{"formula": "CeNF", "sg": "R-3m", "xc": "r2SCAN shifted to the HSE06 gap", "calculated absorption onset energy minus bandgap [eV]": 0.14, "absorption threshold for vertical transitions at α = 10 μm⁻¹ [eV]": 2.31, "direct optical absorption coefficient α at λ = 589 nm [per μm]": 0.00, "ideal solar cell efficiency η (thickness L = 0.5 μm, direct absorption) [%]": 17.2}